First-principles data

HSE gives calcium metasilicate (space group P2_1/m, No. 11) a calculated smallest direct gap of 6.38 eV and a calculated E_g (with SOC) of 6.26 eV.
HSE gives Ga1 In1 Te4 Zn1 (space group I-4, No. 82) a calculated smallest direct gap of 1.87 eV, a calculated E_g (with SOC) of 1.56 eV and a calculated lowest direct energy gap with spin–orbit effects of 1.56 eV.
HSE predicts that K2 Mg1 Np3 O12 (space group C2/m, No. 12) has a calculated smallest direct gap of 2.88 eV.
r2SCAN+U predicts that Co1 F6 Zn2 (space group R3, No. 146) has a calculated smallest direct gap of 3.50 eV.
HSE predicts that ordered Ba0.25Sr0.75O (space group Cmmm, No. 65) has a calculated smallest direct gap of 4.16 eV and a calculated E_g (with SOC) of 4.11 eV.
HSE predicts that Li3BaMnN3 (space group R-3) has a calculated smallest direct gap of 2.28 eV.
HSE predicts that K3 O6 Ra2 U1 (space group C2/m, No. 12) has a calculated smallest direct gap of 3.06 eV.
r²SCAN predicts that KAtF2 (space group R-3m) has a calculated smallest direct gap of 1.52 eV, a calculated E_g (with SOC) of 0.93 eV and a calculated lowest direct energy gap with spin–orbit effects of 0.96 eV.
HSE predicts that Na2 P1 Rb1 S4 (space group P-42_1c, No. 114) has a calculated smallest direct gap of 3.60 eV and a calculated E_g (with SOC) of 3.60 eV.
HSE predicts that alpha-thorium silicate has a calculated smallest direct gap of 7.01 eV, a calculated E_g (with SOC) of 6.92 eV and a calculated lowest direct energy gap with spin–orbit effects of 7.02 eV.
HSE gives Gd1 Li1 O2 (space group Pnma, No. 62) a calculated smallest direct gap of 5.97 eV.
r2SCAN+rVV10 predicts that Cl1 Ga1 Hg1 Te1 (space group P3m1, No. 156) has a calculated smallest direct gap of 2.12 eV and a calculated E_g (with SOC) of 1.90 eV.
HSE gives Br2 K8 O3 (space group C2/m, No. 12) a calculated smallest direct gap of 2.12 eV and a calculated E_g (with SOC) of 2.09 eV.
HSE predicts that Mg4 Mn9 O13 (space group R3m, No. 160) has a calculated smallest direct gap of 3.28 eV.
r²SCAN gives Ac1 Fe1 N3 (space group C2/m, No. 12) a calculated smallest direct gap of 1.20 eV and a calculated E_g (with SOC) of 1.17 eV.
GW (G0W0@r2SCAN) predicts that NiMnO2F2 (space group P2/c) has a calculated smallest direct gap of 3.11 eV, a calculated E_g (with SOC) of 2.97 eV, a Z factor at the valence band edge of 0.67 and a quasiparticle weight at the conduction band minimum of 0.68.
HSE predicts that Cu1 Np1 O8 Pb2 (space group C2/m, No. 12) has a calculated smallest direct gap of 2.17 eV.
r2SCAN+rVV10 predicts that C19H30I2N5Rh (space group P1, No. 1) has a calculated smallest direct gap of 3.47 eV and a calculated E_g (with SOC) of 3.29 eV.
HSE gives gallium metaphosphate (space group P2_1/c, No. 14) a calculated smallest direct gap of 7.41 eV and a calculated E_g (with SOC) of 7.41 eV.
HSE predicts that CuMn2Fe3(PO4)6 (space group P1) has a calculated smallest direct gap of 1.55 eV.
GW (G0W0@r2SCAN) gives Mg2C (space group Fm-3m) a calculated smallest direct gap of 2.49 eV, a Z factor at the valence band edge of 0.75 and a quasiparticle weight at the conduction band minimum of 0.80.
HSE predicts that As1 Br1 K4 (space group I4_1/amd, No. 141) has a calculated smallest direct gap of 0.83 eV and a calculated E_g (with SOC) of 0.70 eV.
HSE gives MgGe4V8O16F8 (space group P1) a calculated smallest direct gap of 1.61 eV.
r2SCAN+rVV10 gives CsPbCdCl5 (space group C2/c) a calculated smallest direct gap of 3.61 eV and a calculated E_g (with SOC) of 3.12 eV.